Simulation summary

Si diffusing by the vacancy mechanism in MoP (P-6m2) (on Mo's site, paired with a vacancy of Mo, rich limits set by the pure elements or spontaneous vacancies, ignoring other compounds) was studied in optB86b-vdW on r2SCAN geometries (remark: the same calculation in r2SCAN missed its lab check; a structure wasn't relaxed in its final electronic state; diffusion in real samples may be far faster), where its activation energy of diffusion with equilibrium vacancies (Mo-rich) equals 5.24 eV and its activation energy of diffusion with equilibrium vacancies (P-rich) equals 3.87 eV.
Zr diffusing by the vacancy mechanism in TiSi2 (Cmcm) (on Ti's site, paired with a vacancy of Ti, axes a < c < b, rich limits set by the pure elements or spontaneous vacancies, ignoring other compounds) was studied in RPBE on r2SCAN geometries (remark: the same calculation in r2SCAN missed its lab check; an upper bound; diffusion in real samples may be far faster), where its activation energy of diffusion with equilibrium vacancies (Ti-rich) equals 7.49 eV and its activation energy of diffusion with equilibrium vacancies (Si-rich) equals 6.11 eV.
Y diffusing by the vacancy mechanism in ZrC (Fm-3m) (on Zr's site, paired with a vacancy of Zr, rich limits set by the pure elements or spontaneous vacancies, ignoring other compounds) was studied in DFT-r2SCAN (remark: this method missed its lab check; a lower path may be missing; diffusion in real samples may be far faster), where its activation energy of diffusion with equilibrium vacancies (Zr-rich) equals 11.62 eV and its activation energy of diffusion with equilibrium vacancies (C-rich) equals 10.48 eV.
Mg diffusing by the vacancy mechanism in AlTi2C (P63/mmc) (on Al's site, paired with a vacancy of Al) was studied in optB86b-vdW on r2SCAN geometries (remark: the same calculation in r2SCAN missed its lab check; diffusion in real samples may be far faster), where its activation energy of diffusion with equilibrium vacancies (against bulk Al) equals 3.79 eV.
Sn migration by the vacancy mechanism in RuTi (Pm-3m) (on Ti's site, paired with a vacancy of Ti, rich limits set by the pure elements or spontaneous vacancies, ignoring other compounds) was studied in PBEsol on r2SCAN geometries (remark: the same calculation in r2SCAN missed its lab check; an upper bound; diffusion in real samples may be far faster), where its activation energy of diffusion with equilibrium vacancies (Ru-rich) equals 4.78 eV and its activation energy of diffusion with equilibrium vacancies (Ti-rich) equals 6.29 eV.
W migration by the vacancy mechanism in RuSi (Pm-3m) (on Si's site, paired with a vacancy of Si, rich limits set by the pure elements or spontaneous vacancies, ignoring other compounds) was studied in RPBE on r2SCAN geometries (remark: the same calculation in r2SCAN missed its lab check; may not be converged with the cell's size; an upper bound; diffusion in real samples may be far faster), where its activation energy of diffusion with equilibrium vacancies (Ru-rich) equals 2.98 eV and its activation energy of diffusion with equilibrium vacancies (Si-rich) equals 3.45 eV.
Ca diffusing by the vacancy mechanism in Rh (Fm-3m) (on Rh's site, paired with a vacancy of Rh) was studied in optB86b-vdW on r2SCAN geometries (remark: the same calculation in r2SCAN missed its lab check on differences between solutes), where its activation energy of diffusion with equilibrium vacancies equals 3.38 eV and its activation energy of diffusion at a fixed vacancy concentration equals 1.33 eV.
Nb migration by the vacancy mechanism in RuAl (Pm-3m) (on Al's site, paired with a vacancy of Al, rich limits set by the pure elements or spontaneous vacancies, ignoring other compounds) was studied in optB86b-vdW on r2SCAN geometries (remark: the same calculation in r2SCAN missed its lab check; the vacancy wasn't relaxed in its final electronic state; diffusion in real samples may be far faster), where its activation energy of diffusion with equilibrium vacancies (Ru-rich) equals 6.04 eV and its activation energy of diffusion with equilibrium vacancies (Al-rich) equals 7.29 eV.
Within DFT-r2SCAN, Ta migration by the vacancy mechanism in ScAl (Pm-3m) (on Al's site, paired with a vacancy of Al, rich limits set by the pure elements or spontaneous vacancies, ignoring other compounds) (remark: this method missed its lab check; the whole cell distorts, so it may depend on the cell's size; an upper bound; diffusion in real samples may be far faster) is found to have an activation energy of diffusion with equilibrium vacancies (Sc-rich) of 3.50 eV and an activation energy of diffusion with equilibrium vacancies (Al-rich) of 4.49 eV.
Cd diffusing by the vacancy mechanism in Ti5Si3 (P63/mcm) (on Ti's site, paired with a vacancy of Ti, rich limits set by the pure elements or spontaneous vacancies, ignoring other compounds) was studied in PBEsol on r2SCAN geometries (remark: the same calculation in r2SCAN missed its lab check; an upper bound; diffusion in real samples may be far faster), where its activation energy of diffusion with equilibrium vacancies (Ti-rich) equals 5.48 eV and its activation energy of diffusion with equilibrium vacancies (Si-rich) equals 4.14 eV.
Within RPBE on r2SCAN geometries, Ga diffusing by the vacancy mechanism in Hf (P63/mmc) (on Hf's site, paired with a vacancy of Hf) (remark: the same calculation in r2SCAN missed its lab check on differences between solutes) is found to have an activation energy of diffusion with equilibrium vacancies of 3.02 eV and an activation energy of diffusion at a fixed vacancy concentration of 0.77 eV.
Within optB86b-vdW on r2SCAN geometries, Os diffusing by the vacancy mechanism in W (Pm-3n) (on W's site, paired with a vacancy of W) (remark: the same calculation in r2SCAN missed its lab check on differences between solutes) is found to have an activation energy of diffusion with equilibrium vacancies of 6.76 eV and an activation energy of diffusion at a fixed vacancy concentration of 3.15 eV.